{"compound": "amorphous SiO2 with 4.1 OH per nm²", "system": "band of the O-H stretch of OH bonded to Si (2 modes per cell) at the reacting site before the step O-H* + SiMe3Cl → O-SiMe2Cl* + CH4, 1.5 nm² cell", "method": "DFT-PBEsol", "remark": "one small patch, and a learned potential made the glass", "average bond length for the stretching mode [Å]": 0.970}